ordered Sn0.125Ge0.625Si0.25 [R3m, no. 160] was studied in GGA-PBE, where its density of states within about 0.4 eV of the Fermi energy equals 0.053 states/eV per atom.

Si2CGe [P3m1] was studied in GGA-PBEsol, where its density of states within about 0.4 eV of the Fermi energy equals 0.221 states/eV per atom.

Within LDA, Ti2HfN3 [I4/mmm, no. 139] is found to have a density of states within about 0.4 eV of the Fermi energy of 0.387 states/eV per atom.

EuBaO2 [P4/mmm, no. 123] was studied in r²SCAN (remark: doubtful), where its density of states within about 0.4 eV of the Fermi energy equals 0.404 states/eV per atom and its spin polarisation of the electronic states near the Fermi level equals 82.16 %.

Within TPSS, Ag_Mg (next to 10 Mg and 2 Sn) in SnMg6As [Amm2, no. 38] (Ag doping level: 4.17%) is found to have a density of states within about 0.4 eV of the Fermi energy of 0.348 states/eV per atom.

IrPd2Ni3Si3 [Amm2] was studied in LDA, where its density of states within about 0.4 eV of the Fermi energy equals 0.395 states/eV per atom.

Within r²SCAN+rVV10, TiWTa2Si4 [Pmm2, no. 25] is found to have a density of states within about 0.4 eV of the Fermi energy of 0.443 states/eV per atom.

Within r²SCAN, Sn substituting for Ti in TiZrCN [R3m] (25% Sn) is found to have a density of states within about 0.4 eV of the Fermi energy of 0.306 states/eV per atom.